Simulation summary

HSE06 run on (110) Heusler TaNi2Al surface, 8.4 Å thick layer finished: density of states within about 0.2 eV of the Fermi energy = 0.405 states/eV per atom
optPBE-vdW run on Mg3Ni2In2 (R-3m, rhombohedral) finished: density of states within about 0.4 eV of the Fermi energy = 0.383 states/eV per atom
rVV10 run on TiS3 (titanium trisulfide) (P2_1/m, monoclinic), La replacing Ti (La_Ti), substituted fraction x = 1/8 finished: substitution energy E_sub = -0.30 eV
r2SCAN run on (101) Mg2Pt surface (I4/mcm, tetragonal), 14.7 Å thick layer finished: theoretical energy gap = 0.00 eV
mBEEF run on CsRbCd2P2 (P-3m1, trigonal) finished: hole effective mass (harmonic mean over directions) = 0.149 m₀
SevenNet-l3i5 (machine-learned potential) run on Rb3O4F (I4/mmm) (remark: without LO-TO splitting) finished: highest phonon wavenumber at q = 0 (without LO–TO splitting) = 1158 cm-1
PBEsol run on TiMnGaC (P6_3mc, hexagonal) finished: bulk modulus B = 142 GPa
PBEsol run on Sr3Ca3HfO8 (C2/m, monoclinic) finished: bulk modulus B = 100 GPa
PET-OMat-S (machine-learned potential) run on HfCo2BGe (I4mm, tetragonal) finished: cell volume per atom = 12.2 Å3/atom
mBEEF run on LaMn2Al2C (P4/mmm, tetragonal), neutral La vacancy (V_La), 24 atoms/cell (remark: doubtful) finished: net magnetic moment of the simulation cell (spin only) = 17.84 Bohr magnetons
HSE06 run on SrBi2S6 (P-31m, trigonal) finished: ρ = 4.602 g/cm³, average nearest-neighbor distance ⟨dNN⟩ = 2.647 Å, mean nearest-neighbour (NN) distance of strontium for a coordination number of 6 = 3.050 Å
HISS run on BaSrPd2P2 (P-3m1, trigonal) finished: theoretical energy gap = 0.00 eV